Simulation summary

Within r2SCAN, ordered AcY$_{2}$O$_{4}$I$_{0.5}$Br$_{0.5}$ (I4/mmm, no. 139) is found to have a hole mass (harmonic mean over directions) of 1.541 m_e. Ba2SnSeS6 (Pmn21) was studied in PBEsol, where its hole mass (harmonic mean over directions) equals 0.615 m_e. Within rev-vdW-DF2, GaCl$_{2}$ (Cm, no. 8) (remark: doubtful: it relaxed to a cell whose proportions differ from the given one's by over 8%) is found to have a hole mass (harmonic mean over directions) of 0.948 m_e, a shear modulus (Hill average) of 3.12 GPa, a Young's modulus (Hill average) of 8.76 GPa and a Poisson's ratio (Hill average) of 0.402. C$_{10}$H$_{9}$N$_{3}$ (P$\bar{1}$, no. 2) (pressure: 1.5 GPa) was studied in rVV10, where its hole mass (harmonic mean over directions) equals 2.554 m_e. Within PBEsol, Ca$_{3}$Sc$_{3}$Sn$_{2}$TaO$_{14}$ (P321, no. 150) is found to have a hole mass (harmonic mean over directions) of 1.703 m_e. Ba2OTe (P4/nmm) (-3% biaxial strain in the (001) plane) was studied in PBEsol, where its hole mass (harmonic mean over directions) equals 0.416 m_e, its median energy of the optical transitions equals 5.288 eV, its energy relative to the unstrained cell equals 20.12 meV/atom and its mean in-plane stress, positive in tension equals -3.567 GPa. C$_{10}$H$_{8}$Br$_{2}$Cl$_{2}$N$_{2}$Pd (P$\bar{1}$, no. 2) (pressure: 0.5 GPa) was studied in rVV10 (remark: doubtful), where its hole mass (harmonic mean over directions) equals 3.693 m_e. Y$_{2}$SnTe$_{4}$ (Cm, no. 8) (pressure: 1 GPa) was studied in TASK, where its hole mass (harmonic mean over directions) equals 0.689 m_e.